Simulation summary

The P–vacancy complex (P_In–V_In) in zinc-blende indium monophosphide [F-43m] (Q = 0, S = 1/2, point group ~Cs) was studied in DD-PBE0 on HSE06 geometries (remark: a lower, rearranged state exists), where its total indium spin population equals 0.05 electrons and its total phosphorus spin population equals 0.95 electrons.